| compound | system | theory | remark | result |
|---|---|---|---|---|
| m-HfO2(001) on a-SiO2 | O atom (bonded to 1 Si at 1.64 Å and 2 Hf at 2.08 to 2.35 Å; at the interface) in a stack | r²SCAN ΔSCF on HSE06 geometries | atoms' shifts narrowly missed their lab check; one small model of the interface | core-level O 1s binding-energy shift (relative to the mean line inside the monoclinic HfO2) 1.19 eV |
| bixbyite In2O3 | tin–oxygen defect pair (Sn_{In}–O_{i}), charge -1, on the In site with 6 O at 2.13 to 2.23 Å, atom: O with 1 Sn at 2.06 Å, 3 In at 2.15 to 2.31 Å and 6 O at 2.49 to 2.65 Å, part of the defect | r²SCAN ΔSCF | such values missed their lab check | core-level O 1s binding-energy shift (relative to the perfect crystal) -1.43 eV; initial-state part of the O 1s shift (relative to the perfect crystal) -1.51 eV; final-state (screening) part of the O 1s shift (relative to the perfect crystal) 0.08 eV |